Simulation summary

DFT (PBEsol) predicts that the (11$\bar{2}$0) face of copper zinc selenide CuZnSe$_{2}$ in R3m (5.8-Å-thick slab) has a mean nearest-neighbour (NN) spacing of 2.340 Å, a geometric slab thickness excluding atomic radii of 4.401 Å and a shortest interatomic distance d$_{min}$ of 2.303 Å.

DFT (PBEsol) predicts that the (11$\bar{2}$0) face of magnesium mercury zinc sulfide MgHgZn$_{3}$S$_{5}$ in R3m (7.8-Å-thick slab) has a mean nearest-neighbour (NN) spacing of 2.306 Å, a geometric slab thickness excluding atomic radii of 6.781 Å and a shortest interatomic distance d$_{min}$ of 2.243 Å.

DFT (PBE) predicts that the (100) face of ordered InP$_{0.8}$As$_{0.2}$ in Imm2 (6.4-Å-thick slab) has a mean nearest-neighbour (NN) spacing of 2.571 Å, a geometric slab thickness excluding atomic radii of 4.882 Å and a shortest interatomic distance d$_{min}$ of 2.542 Å.

DFT (PBEsol) gives the (111) face of Cu3Au-type Zn$_{3}$Ti (4.5-Å-thick slab) a mean nearest-neighbour (NN) spacing of 2.564 Å, a geometric slab thickness excluding atomic radii of 2.611 Å and a shortest interatomic distance d$_{min}$ of 2.561 Å.

DFT (PBE) gives the (11$\bar{2}$0) face of ordered InP$_{0.5}$Sb$_{0.5}$ in R3m (8.9-Å-thick slab) a mean nearest-neighbour (NN) spacing of 2.638 Å, a geometric slab thickness excluding atomic radii of 7.786 Å and a shortest interatomic distance d$_{min}$ of 2.554 Å.

DFT (PBEsol) predicts that the (11$\bar{2}$0) face of Pb$_{5}$S$_{3}$SeTe in R3m (8.6-Å-thick slab) has a mean nearest-neighbour (NN) spacing of 2.784 Å, a geometric slab thickness excluding atomic radii of 7.021 Å and a shortest interatomic distance d$_{min}$ of 2.722 Å.

PBE+D3(BJ) gives a two-dimensional (2D) nanosheet of ZnPbSeTe in R3m (2L) a mean nearest-neighbour (NN) spacing of 2.693 Å, an out-of-plane distance between the outermost atoms of 12.99 Å and a mean interlayer distance of 7.998 Å.

DFT (PBEsol) predicts that the (110) surface of EuO in Fm-3m (5.3 Å film) has a mean nearest-neighbour (NN) spacing of 2.411 Å, a geometric slab thickness excluding atomic radii of 3.525 Å and a shortest interatomic distance d$_{min}$ of 2.336 Å.